First-principles data

A pair made of H in an interstitial position and Hf-site Al in hafnium zirconate (space group Pc) (polar orthorhombic phase, Hf and Zr in alternate (001) planes, charge -1, spin 1/2, about C1 symmetry, nucleus: Zr with 7 O at 2.04 to 2.31 Å, 3.55 Å from the atom with the most spin) was studied in DD-PBE0 on HSE06 geometries (remark: hardly checked against measurements for such a metal; this charge is never the stable one; much of the isotropic part may be the PAW potential's error; the isotropic part is numerically unsure by about 3 MHz; the orbital term is left out, and may be large; the isotropic part lacks core polarization), where its isotropic ⁹¹Zr HFCC equals -7.53 MHz.

Within DD-PBE0 on HSE06 geometries, a pair made of Zr-site Hf and O-site Cl in monoclinic zirconium(IV) oxide (space group P2$_1$/c) (charge 0, spin 1/2, on the O site with 3 Zr at a mean 2.09 Å, about C1 symmetry, nucleus: Zr with 7 O at 2.03 to 2.32 Å, 4.02 Å from the atom with the most spin) (remark: hardly checked against measurements for such a metal; much of the isotropic part may be the PAW potential's error; the isotropic part is numerically unsure by about 3 MHz; the orbital term is left out, and may be large; the isotropic part lacks core polarization) is found to have an isotropic ⁹¹Zr HFCC of 5.49 MHz.